DFT results

Calculations on potassium silver telluride (KAgTe) (space group P-6m2) with PBEsol (remark: doubtful: the gap is so narrow that the bands may be inverted) yield an effective mass of electrons of 0.06 m0. With PBEsol, we obtain for barium scandium gold oxide (Ba2ScAuO6) (space group Fm-3m) (remark: doubtful) an effective mass of electrons of 0.53 m0. With PBEsol, we obtain for silver bismuth tungsten oxide (AgBiW2O8) (space group I-4) an effective mass of electrons of 1.26 m0. With r2SCAN, we obtain for Si3Ge11 (space group R3m) (remark: doubtful) an effective mass of electrons of 0.20 m0. Calculations on Ag2TeBr6 (space group R-3) with r2SCAN+D3(BJ) (remark: doubtful) yield an effective mass of electrons of 2.47 m0. With HISS, we obtain for SrSiAs2 (space group I-42d) an effective mass of electrons of 0.37 m0. Calculations on Sc3InAlN5 (space group Imm2) with r2SCAN (remark: doubtful) yield an effective mass of electrons of 0.63 m0. With r2SCAN, we obtain for NaBZrO4 (space group I-4) an effective mass of electrons of 0.71 m0. With r2SCAN, we obtain for CdIn2SiAsP3 (space group Cm) an effective mass of electrons of 0.11 m0. With TASK, we obtain for BeZnI2Br2 (space group C2) (remark: doubtful) an effective mass of electrons of 1.16 m0. With PBEsol, we obtain for LiKSSe4 (space group I-4) an effective mass of electrons of 1.85 m0. With GFN1-xTB (tight binding), we obtain for PbSi5C6 (space group Pmm2) an effective mass of electrons of 0.40 m0. Calculations on lithium calcium arsenide (LiCaAs) (space group P-6m2) with r2SCAN+D3(BJ) yield an effective mass of electrons of 0.62 m0. With r2SCAN, we obtain for Mg3ZnS2Te2 (space group R3m) an effective mass of electrons of 0.23 m0. With LDA, we obtain for MgCdGe2P4 (space group I-4) (remark: doubtful) an effective mass of electrons of 0.23 m0. With WC, we obtain for Be2Mg2Se3S (space group Cm) an effective mass of electrons of 0.52 m0. Calculations on sodium rubidium oxide (NaRbO2) (space group Imm2) with mBJ yield an effective mass of electrons of 1.01 m0. With PBEsol, we obtain for BaSr4N2Te2 (space group C2/m) (remark: doubtful) an effective mass of electrons of 0.20 m0. With r2SCAN, we obtain for mercury cadmium zinc telluride (HgCd2Zn3Te6) (space group P3m1) an effective mass of electrons of 0.08 m0. With vdW-DF3-opt2, we obtain for MgSc2Se4 (space group R-3m) an effective mass of electrons of 1.96 m0. With r2SCAN+D4, we obtain for Ag2Al2S3Te (space group C2) an effective mass of electrons of 0.23 m0. Calculations on magnesium bismuth iodide (Mg3BiI3) (space group Pm) with r2SCAN yield an effective mass of electrons of 0.22 m0. With vdW-DF3-opt1, we obtain for RbBrF2 (space group R-3m) an effective mass of electrons of 1.07 m0. Calculations on AgTaCl6 (space group R-3) with BEEF-vdW yield an effective mass of electrons of 1.30 m0. With optB88-vdW, we obtain for radium calcium selenide (RaCaSe2) (space group R-3m) an effective mass of electrons of 0.42 m0. Calculations on cadmium zinc oxide (Cd3Zn4O7) (space group R3m) with r2SCAN (remark: doubtful: the gap is so narrow that the bands may be inverted) yield an effective mass of electrons of 0.09 m0. With PBEsol, we obtain for KAgPbF6 (space group P312) an effective mass of electrons of 0.97 m0. With LDA, we obtain for GaAlB2P4 (space group Pm) (remark: doubtful) an effective mass of electrons of 0.33 m0. With r2SCAN, we obtain for potassium gold copper sulfide (K2AuCuS2) (space group C2/m) an effective mass of electrons of 0.36 m0. With LDA+U, we obtain for ZnAl2Se2S2 (space group P2) an effective mass of electrons of 0.44 m0. Calculations on Au2Hg2Sc2TeS5 (space group P1) with r2SCAN (remark: doubtful: two programs disagree under PBEsol) yield an effective mass of electrons of 0.82 m0. With LDA, we obtain for CsKPdGe2 (space group P-6m2) an effective mass of electrons of 0.30 m0.